* ErGa4Ti2 (I4/mmm): DFT-r2SCAN per-axis rms displacement of Er atoms from equilibrium at 298 K 0.085 angstrom, per-axis rms displacement of Ti atoms from equilibrium at 298 K 0.073 angstrom, per-axis rms displacement of Ga atoms from equilibrium at 298 K 0.091 angstrom
* GaHf5Sb3 (P63/mcm): DFT-r2SCAN per-axis rms displacement of Hf atoms from equilibrium at 298 K 0.070 angstrom, per-axis rms displacement of Ga atoms from equilibrium at 298 K 0.071 angstrom, per-axis rms displacement of Sb atoms from equilibrium at 298 K 0.069 angstrom
* K2Y4Cu4Se9 (C2/m): DFT-r2SCAN per-axis rms displacement of K atoms from equilibrium at 298 K 0.144 angstrom, per-axis rms displacement of Y atoms from equilibrium at 298 K 0.092 angstrom, per-axis rms displacement of Cu atoms from equilibrium at 298 K 0.128 angstrom, per-axis rms displacement of Se atoms from equilibrium at 298 K 0.095 angstrom
* NaPPdS4 (I4/mcm): DFT-r2SCAN per-axis rms displacement of Na atoms from equilibrium at 298 K 0.209 angstrom, per-axis rms displacement of Pd atoms from equilibrium at 298 K 0.124 angstrom, per-axis rms displacement of P atoms from equilibrium at 298 K 0.124 angstrom, per-axis rms displacement of S atoms from equilibrium at 298 K 0.140 angstrom
* iron vanadate-II: r²SCAN+U per-axis rms displacement of Fe atoms from equilibrium at 298 K 0.074 angstrom, per-axis rms displacement of V atoms from equilibrium at 298 K 0.066 angstrom, per-axis rms displacement of O atoms from equilibrium at 298 K 0.085 angstrom
* 6H-perovskite Ba3Ir2MgO9: DFT-r2SCAN per-axis rms displacement of Ba atoms from equilibrium at 298 K 0.082 angstrom, per-axis rms displacement of Mg atoms from equilibrium at 298 K 0.075 angstrom, per-axis rms displacement of Ir atoms from equilibrium at 298 K 0.058 angstrom, per-axis rms displacement of O atoms from equilibrium at 298 K 0.087 angstrom
* Cu3Sb4V2 (P63/mmc): DFT-r2SCAN per-axis rms displacement of V atoms from equilibrium at 298 K 0.068 angstrom, per-axis rms displacement of Cu atoms from equilibrium at 298 K 0.121 angstrom, per-axis rms displacement of Sb atoms from equilibrium at 298 K 0.085 angstrom
* Mg5MnSe6 (C2/m): DFT-r2SCAN per-axis rms displacement of Mg atoms from equilibrium at 298 K 0.106 angstrom, per-axis rms displacement of Mn atoms from equilibrium at 298 K 0.109 angstrom, per-axis rms displacement of Se atoms from equilibrium at 298 K 0.088 angstrom
* Ba3MoO9Zr2 (C2/m): r²SCAN+U per-axis rms displacement of Ba atoms from equilibrium at 298 K 0.081 angstrom, per-axis rms displacement of Zr atoms from equilibrium at 298 K 0.055 angstrom, per-axis rms displacement of Mo atoms from equilibrium at 298 K 0.052 angstrom, per-axis rms displacement of O atoms from equilibrium at 298 K 0.091 angstrom
* 10H-zinc sulfide (P63mc): DFT-r2SCAN per-axis rms displacement of Zn atoms from equilibrium at 298 K 0.103 angstrom, per-axis rms displacement of S atoms from equilibrium at 298 K 0.090 angstrom
* U(PO4)Cl (Cmcm): r²SCAN+U per-axis rms displacement of U atoms from equilibrium at 298 K 0.073 angstrom, per-axis rms displacement of P atoms from equilibrium at 298 K 0.075 angstrom, per-axis rms displacement of O atoms from equilibrium at 298 K 0.105 angstrom, per-axis rms displacement of Cl atoms from equilibrium at 298 K 0.134 angstrom
* O6RhTeY (P-31c): DFT-r2SCAN per-axis rms displacement of Y atoms from equilibrium at 298 K 0.067 angstrom, per-axis rms displacement of Rh atoms from equilibrium at 298 K 0.055 angstrom, per-axis rms displacement of Te atoms from equilibrium at 298 K 0.055 angstrom, per-axis rms displacement of O atoms from equilibrium at 298 K 0.077 angstrom
* NiSiTe (Pca21): DFT-r2SCAN per-axis rms displacement of Ni atoms from equilibrium at 298 K 0.068 angstrom, per-axis rms displacement of Si atoms from equilibrium at 298 K 0.080 angstrom, per-axis rms displacement of Te atoms from equilibrium at 298 K 0.070 angstrom
* Al2Se2SrTe2 (Cccm): r²SCAN+rVV10 per-axis rms displacement of Sr atoms from equilibrium at 298 K 0.144 angstrom, per-axis rms displacement of Al atoms from equilibrium at 298 K 0.112 angstrom, per-axis rms displacement of Te atoms from equilibrium at 298 K 0.113 angstrom, per-axis rms displacement of Se atoms from equilibrium at 298 K 0.118 angstrom
* Gd4O12Zr3 (P-1): DFT-r2SCAN per-axis rms displacement of Gd atoms from equilibrium at 298 K 0.063 angstrom, per-axis rms displacement of Zr atoms from equilibrium at 298 K 0.061 angstrom, per-axis rms displacement of O atoms from equilibrium at 298 K 0.078 angstrom
* cobalt hydroxychloride (C2/m): r²SCAN+U per-axis rms displacement of Co atoms from equilibrium at 298 K 0.096 angstrom, per-axis rms displacement of O atoms from equilibrium at 298 K 0.099 angstrom, per-axis rms displacement of H atoms from equilibrium at 298 K 0.167 angstrom, per-axis rms displacement of Cl atoms from equilibrium at 298 K 0.110 angstrom